Within LAK with a full core hole on r2SCAN geometries, an O atom (of a hydroxyl; neighbours Ga at 1.97 Å (which has 5 O), Ga at 1.99 Å (6 O); H at 0.970 Å; 0.97 Å from the defect) at interstitial H (charge +1; as a hydroxyl; nearest metals Ga at 2.5 Å, Ga at 2.5 Å, Ga at 2.7 Å, Ga at 3.3 Å and Ga at 3.5 Å) in indium gallium oxide (amorphous, 1 In per 2 Ga) (remark: such values missed their lab check; a learned potential made the glass) is found to have a shift of the onset of the O K-edge absorption (relative to the same atom without the defect) of 1.20 eV and a shift of the centroid of the O K-edge absorption (relative to the same atom without the defect) of 0.71 eV. A hydroxyl's O at interstitial H (charge +1) in a-InGaZnO₄ (low density, 5.53 g/cc) was studied in LAK with a full core hole on r2SCAN geometries (remark: such values missed their lab check; a learned potential made the glass; some sites aren't minima in HSE06; some sites include a lasting rearrangement of the glass), where its shift of the onset of the O K-edge absorption (relative to the same atom without the defect, mean over the 7 sites where it's bonded to 1 Ga and 2 Zn) equals 1.86 eV, its shift of the onset of the O K-edge absorption (relative to the same atom without the defect, mean over the 6 sites where it's bonded to 2 In) equals 1.77 eV, its shift of the onset of the O K-edge absorption (relative to the same atom without the defect, mean over the 5 sites where it's bonded to 2 In and 1 Zn) equals 1.96 eV, its shift of the onset of the O K-edge absorption (relative to the same atom without the defect, mean over the 3 sites where it's bonded to 3 In) equals 1.84 eV, its shift of the onset of the O K-edge absorption (relative to the same atom without the defect, mean over the 4 sites where it's bonded to 1 In and 1 Ga) equals 1.79 eV and its shift of the onset of the O K-edge absorption (relative to the same atom without the defect, mean over the 3 sites where it's bonded to 1 In, 1 Ga and 1 Zn) equals 1.87 eV.